At the DFT (r2SCAN) level, K$_3$NdV$_2$O$_8$ (P2$_1$/m, monoclinic) (remark: 4f levels left out) shows a first-order pressure coefficient of the electronic gap of 1.9 meV/GPa, a computed volumetric deformation potential of the energy gap of -0.09 eV, a computed derivative of the smallest direct gap with respect to ln V of 0.13 eV and a B of 47.7 GPa.
According to r2SCAN+rVV10, RbBiGeS$_4$ (P2$_1$/c, monoclinic) has a first-order pressure coefficient of the electronic gap of -76.9 meV/GPa, a computed volumetric deformation potential of the energy gap of 1.68 eV, a computed derivative of the smallest direct gap with respect to ln V of 1.91 eV and a B of 21.8 GPa.
At the DFT (r2SCAN) level, Cd$_2$P$_2$O$_7$ (cadmium pyrophosphate) (P$\bar{1}$, triclinic) shows a first-order pressure coefficient of the electronic gap of 55.0 meV/GPa, a computed volumetric deformation potential of the energy gap of -3.29 eV and a B of 59.8 GPa.
At the r2SCAN+rVV10 level, AsS$_2$ (C2, monoclinic) shows a first-order pressure coefficient of the electronic gap of -98.6 meV/GPa, a computed volumetric deformation potential of the energy gap of 1.48 eV, a computed derivative of the smallest direct gap with respect to ln V of 1.63 eV and a B of 15.0 GPa.
According to r2SCAN+rVV10, C$_4$H$_{22}$Cl$_3$NdO$_{10}$ (P$\bar{1}$, triclinic) (remark: 4f levels left out) has a first-order pressure coefficient of the electronic gap of 83.1 meV/GPa, a computed volumetric deformation potential of the energy gap of -2.24 eV, a computed derivative of the smallest direct gap with respect to ln V of -2.54 eV and a B of 27.0 GPa.
According to DFT (r2SCAN), NaZn(CO$_3$)(OH) (Pc, monoclinic) has a first-order pressure coefficient of the electronic gap of 68.8 meV/GPa, a computed volumetric deformation potential of the energy gap of -3.98 eV, a computed derivative of the smallest direct gap with respect to ln V of -3.98 eV and a B of 57.8 GPa.
At the r2SCAN+rVV10 level, Ba3SmInS6 (R-3c) (remark: 4f levels left out) shows a first-order pressure coefficient of the electronic gap of 56.5 meV/GPa, a computed volumetric deformation potential of the energy gap of -3.06 eV, a computed derivative of the smallest direct gap with respect to ln V of -3.08 eV and a B of 54.2 GPa.
According to r2SCAN+rVV10, MnIn2Se2S2 (C2) has a first-order pressure coefficient of the electronic gap of 10.2 meV/GPa, a computed volumetric deformation potential of the energy gap of -0.35 eV, a computed derivative of the smallest direct gap with respect to ln V of -0.35 eV, a slope of ln(magnetic moment) vs. ln(volume) of 0.04 and a B of 34.8 GPa.
At the DFT (r2SCAN) level, MgSnF$_4$ (C2/c, monoclinic) shows a first-order pressure coefficient of the electronic gap of -33.0 meV/GPa, a computed volumetric deformation potential of the energy gap of 2.33 eV, a computed derivative of the smallest direct gap with respect to ln V of 2.14 eV and a B of 70.6 GPa.
At the DFT (r2SCAN) level, GaSiO$_3$ (P$\bar{3}$1m, trigonal) shows a first-order pressure coefficient of the electronic gap of 73.7 meV/GPa, a computed volumetric deformation potential of the energy gap of -11.2 eV, a computed derivative of the smallest direct gap with respect to ln V of -11.2 eV and a B of 153 GPa.
At the DFT (r2SCAN) level, BaRuF$_6$ (P$\bar{1}$, triclinic) shows a first-order pressure coefficient of the electronic gap of -12.3 meV/GPa, a computed volumetric deformation potential of the energy gap of 0.51 eV, a computed derivative of the smallest direct gap with respect to ln V of 0.24 eV, a slope of ln(magnetic moment) vs. ln(volume) of 0.03 and a B of 41.8 GPa.
At the DFT (r2SCAN) level, CaMgSnF6 (P312) shows a first-order pressure coefficient of the electronic gap of -109 meV/GPa, a computed volumetric deformation potential of the energy gap of 6.49 eV, a computed derivative of the smallest direct gap with respect to ln V of 6.15 eV and a B of 59.7 GPa.
At the DFT (r2SCAN) level, Cu6TaNbS8 (P-4m2) shows a first-order pressure coefficient of the electronic gap of -1.3 meV/GPa, a computed volumetric deformation potential of the energy gap of 0.05 eV and a B of 42.8 GPa.
At the DFT (r2SCAN) level, P$_3$Te$_2$O$_{12}$ (R$\bar{3}$, rhombohedral) shows a first-order pressure coefficient of the electronic gap of 41.3 meV/GPa, a computed volumetric deformation potential of the energy gap of -1.51 eV, a slope of ln(magnetic moment) vs. ln(volume) of -0.01 and a B of 36.6 GPa.
According to r2SCAN+U, BaMn2FeSi2O9 (C2) has a first-order pressure coefficient of the electronic gap of -14.1 meV/GPa, a computed volumetric deformation potential of the energy gap of 1.47 eV, a computed derivative of the smallest direct gap with respect to ln V of 1.39 eV, a slope of ln(magnetic moment) vs. ln(volume) of 0.05 and a B of 105 GPa.
According to DFT (r2SCAN), CaPdTeO$_6$ (P$\bar{3}$1c, trigonal) has a first-order pressure coefficient of the electronic gap of 15.8 meV/GPa, a computed volumetric deformation potential of the energy gap of -1.61 eV, a computed derivative of the smallest direct gap with respect to ln V of -1.65 eV and a B of 102 GPa.